Simulation summary

crystal  case  theory  remark  Ga 1s XPS binding energy shift (initial-state approximation) referenced to the mean of all Ga sites in the defect-free film [eV]  initial-state chemical shift of the Ga 1s XPS binding energy from the same atom's defect-free value [eV]
a-InGaZnO$_4$ model prepared by cooling at 3 K/ps  Ga atom (bonded to 4 O; 2.98 Å from the defect) at an O vacancy holding one H (charge -1; as H on metal; the missing O was bonded to 2 In, 1 Ga and 1 Zn; nearest metals In at 1.3 Å, In at 2.1 Å, Ga at 2.3 Å, Zn at 2.7 Å and Ga at 3.4 Å)  r2SCAN  not checked against measurements; a learned potential made the glass; metals trap two of the electrons, and in HSE06 such forms are almost never as stable as charge +1; without the cell's charged background, about 0.2 eV higher per unit of positive charge; with the core hole its sign may differ  -0.11  -0.20